Computed values

According to r2SCAN, AgCuF6 (P312) has a mean atomic volume of 11.8 Å³/atom.

At the PET-OMat-S (machine-learned potential) level, SSe2Sn5Te2 (R-3m) shows a mean atomic volume of 29.1 Å³/atom.

At the r2SCAN0+SOC level, ordered SnS0.25Te0.75 (R-3m) shows a mean atomic volume of 29.9 Å³/atom.

According to HSE06, CoMoCu intermetallic (P4/nmm) has a mean atomic volume of 12.6 Å³/atom.

According to HSEsol, ordered Sn0.375Ge0.25Si0.375 (Cm) has a mean atomic volume of 25.4 Å³/atom.

At the LDA level, AgGaGeSe4 (I-4) shows a mean atomic volume of 23.5 Å³/atom.

At the vdW-DF2 level, titanium sulfide (Ti3S) (R-3c) shows a mean atomic volume of 18.1 Å³/atom.

According to r2SCAN+SOC, Ti2W intermetallic (I4/mmm) (ε_biax = +1.5% in the (001) plane) has a mean atomic volume of 16.7 Å³/atom.